| crystal | system | method | remark | Bader charge of the reacting Al atom at the transition state [e] | Bader charge of the reacting N atom at the transition state [e] | Bader charge of the reacting Cl atom at the transition state [e] | Bader charge of the reacting H atom at the transition state [e] |
|---|---|---|---|---|---|---|---|
| AlN(10-10) (clean surface) | etch step *AlCl2 + HCl(g) → *AlCl2-Cl + H (on 1 N), where Cl is shared with Al (HCl splitting its H-Cl bond; once the site has reacted with 2 HCl), periodic slab with a lateral area of 0.93 nm² | r2SCAN+rVV10 | the molecule first splits at other atoms; the reference surface relaxed to a lower form; the saddle covers only a later part of the step; the site starts with other ligands than the equation's; charges from the smooth valence density | 2.40 | -2.04 | -0.83 | 0.42 |